DFT results

Compound & Case & Theory & Remark & ε(-1/-2) above the valence band of orthorhombic-phase Hf$_{0.5}$Zr$_{0.5}$O$_{2}$ [eV] \\
\hline
O vacancy with 2 N in place of 2 O beside it near the interface of orthorhombic Hf0.5Zr0.5O2(100) on amorphous SiO2 & located 0.3 Å inside the orthorhombic Hf$_{0.5}$Zr$_{0.5}$O$_{2}$ layer from interface 1 & TASK & one site in one model; a metastable level in HSE06; the same calculation in HSE06 missed its lab check & 3.38 \\